First-principles data

Task: estimate the rev-vdW-DF2 result for the elementary step Mo(CO)3* + * → Mo(CO)2* + CO* on Mo(111) (remark: this method puts whole depositions too far uphill).
Answer: ΔE_rxn (species adsorbed separately) -0.11 eV

Task: estimate the GGA-PBEsol result for Y-doped wurtzite GaN with Y on 33.3% of cation sites (ε = +1% (biaxial), (0001) film, Ga32Y16N48 SQS supercell, collective wurtzite-to-wurtzite inversion via the layered-hexagonal geometry) (remark: the same calculation in r2SCAN+rVV10 missed its lab check; real films switch at far lower fields).
Answer: Ec,int from the path's maximum slope, forward direction 23.9 MV/cm and intrinsic coercive field for backward switching, from the steepest slope of the energy path 24.2 MV/cm

Q: What does harmonic transition-state theory on RPBE//rev-vdW-DF2 give for CHC(ads) → C2(ads) + H(ads) on Si-terminated tetragonal MoSi2(112)?
A: The 200 °C forward rate constant, log10(k/s⁻¹) is -7.5, the 300 °C forward rate constant, log10(k/s⁻¹) is -3.8, the 400 °C forward rate constant, log10(k/s⁻¹) is -1.2 and the log10 kb (s⁻¹ per site, unit coverages) at 300 °C is 3.8.

Task: estimate the HSE result for the vacancy–Nb complex (VO–NbHf) in monoclinic HfO2 (O site surrounded by 4 Hf atoms averaging 2.20 Å away, m_tot(q = -2) = 1 μB, m_tot(q = -3) = 2 μB, q = -3 not in its ground-state configuration) (remark: one charge would lose its carrier to a band; such energies were too low in their lab check).
Answer: E_abs for electron photoemission to the conduction band from q = -3 (vertical) 0.81 eV

Task: estimate the HSE06 ΔSCF on r2SCAN+rVV10 geometries result for hydroxylated cubic bixbyite Y2O3(111) (3.1 bridging OH/nm²) (remark: its lab check passed, but had no case like this).
Answer: O 1s binding energy (interior line, about 4 Å deep, referenced to the vacuum level, calibrated to one measured line) 532.81 eV

Q: What does HSE give for an As-vacancy complex (VC–AsC) in cubic diamond (C) (most stable geometry for each charge state)?
A: The P_min (q = 0), lowest principal value of the elastic dipole tensor Pij (P > 0 for expansion) is -17.4 eV, the intermediate principal elastic dipole component, charge 0 (sign convention: positive = expansive) is 28.1 eV and the elastic dipole tensor, max. principal value (q = 0, > 0 for expansion) is 33.3 eV.

Task: estimate the HSE06-D3(BJ)//r2SCAN+rVV10 result for the etch step (*Si)Si(OH)3 + H2O(g) → *SiH + Si(OH)4(g) (H2O breaking the last Si-Si back bond; once the site has reacted with 2 H2O) on Si0.5Ge0.5(100)-(2×1), with one H on each dimer atom (at the Si that starts bonded to O at 1.63, O at 1.64, O at 1.65 and Si at 2.36 Å, whose 2.36 Å bond breaks, 1.22 nm² cell) (remark: not checked against measurements; may include the relief of strain in an etched pit; one random arrangement of the alloy).
Answer: energy of the separated products relative to the separated reactants -0.93 eV, energy of the adsorbed products relative to the separated reactants -1.42 eV and E_des of the gaseous product 0.49 eV

Q: What does LC-ωPBE + transition-state theory with a kT/h prefactor give for a Si dangling bond (backed by three Si, a centre of the Pb family) near the interface of SiO2 on Si(001), model 3 (0.9 Å into the Si from interface 1, total charge 0, reaction: Si• + H2 → Si-H + H) (remark: one path at one site in one model; the released atom ends up bonded, not free; the same calculation in HSE06 missed its lab check)?
A: The lg(kf/s⁻¹), ZPE-corrected, at 125 °C is 1.8, the lg(kf/s⁻¹), ZPE-corrected, at 400 °C is 6.6, the log10(k_rev/s⁻¹) with zero-point energy correction at 125 °C is 9.8 and the log10(k_rev/s⁻¹) with zero-point energy correction at 400 °C is 11.3.

Task: estimate the optB88-vdW//rev-vdW-DF2 result for the surface reaction SiI* + H* → HI* + Si* on the Si-terminated NiSi2(111) surface (remark: the same calculation in rev-vdW-DF2 missed its lab check; the top lies below the separated reactants or products).
Answer: ETS − EIS, with the reactants adsorbed separately as the initial state 0.95 eV

Q: What does PBEsol on rescaled r2SCAN geometries give for an unsupported (110) film with a thickness of 0.63 nm, made of RuAl (Pm-3m) (3 atomic layers thick, top surface covered by an ordered oxygen overlayer at 7.9 atoms nm⁻², T = 300 K, current ∥ [1-10]) (remark: not checked against measurements; functionals differ widely on its moments)?
A: The ballistic conductance per unit width is 6.70 G₀/nm, the Sharvin conductance per unit area is 0.823 ×10¹⁵ S/m², the bulk-normalized ballistic conductance per area is 0.600, the σ/σ_bulk (same constant τ) is 0.334 and the G_bal/G_bal,clean along the same crystal direction is 0.902.

Q: What does PBE0-D3(BJ)//ωB97X-D3(BJ) give for the gas-phase ion-pair formation e⁻ + Y(iPr-fmd)2 → Y(iPr-fmd)⁺ + iPr-fmd⁻ + e⁻ (iPr-fmd: N,N'-diisopropylformamidinato) (remark: not checked against measurements)?
A: The Eth (thermochemical, 0 K) is 7.66 eV.

Task: estimate the rev-vdW-DF2 result for BOH(ads) on Ru(0001) (remark: this method missed its lab check).
Answer: formation energy relative to BH3(g), H2O(g) and H2(g) -2.73 eV